First-principles data

crystal & system & method & remark & result \\
\hline
N2 adsorbed on bare α-quartz SiO2(0001), closed by siloxane bridges & coverage 0.70 per nm², intact & HSE06-D3//r2SCAN+rVV10 & not checked against measurements & ΔE_ads (negative means binding) -0.14 eV \\
SiH3Cl adsorbate on a bare silicon (100) substrate, p(2×2) buckled-dimer surface & intact molecule, surface coverage 0.85 nm^-2 & r2SCAN+rVV10 & this method missed its lab check; at best metastable, as a reacted form is lower in r2SCAN+rVV10 & ΔE_ads (negative means binding) -0.48 eV \\
Mo(C6H6)2/a-Al2O3 with 7.2 surface OH groups per nm² & intact molecule, surface coverage 0.90 nm^-2 & r2SCAN+rVV10 & not checked against measurements; one small patch, and a learned potential made the glass; the surface is metastable, as it has a lower form & ΔE_ads (negative means binding) -0.93 eV \\
CH2NH/Mo(321) adsorption system & - & rev-vdW-DF2 & this method missed its lab check & binding energy to the surface (negative if bound) -2.68 eV; formation energy (gas-phase references: CH4, NH3, H2) -0.27 eV \\
atomic S adsorbed on fluorinated monoclinic HfO2(-111), with 18.3 F per nm² & surface concentration 0.76E14 cm-2 & r2SCAN+rVV10 & not checked against measurements; the surface is metastable, as it has a lower form; a bond of the surface opens & ΔE_ads (negative means binding) -1.10 eV \\
AsH3 adsorbate on a bare germanium (100) substrate, p(2×2) buckled-dimer surface & intact molecule, surface coverage 0.78 nm^-2 & rev-vdW-DF2//r2SCAN+rVV10 & the same calculation in r2SCAN+rVV10 missed its lab check; at best metastable, as a reacted form is lower in r2SCAN+rVV10 & ΔE_ads (negative means binding) -0.62 eV \\
atomic O on NH2/NH-covered β-Si3N4(0001) (6.0 and 6.0 per square nanometre, respectively) & surface concentration 0.67E14 cm-2 & HSE06-D3//r2SCAN+rVV10 & not checked against measurements; at best metastable, as a reacted form is lower in r2SCAN+rVV10 & ΔE_ads (negative means binding) -2.25 eV; adsorption energy per half O2 molecule consumed, free O2 as reference 0.46 eV \\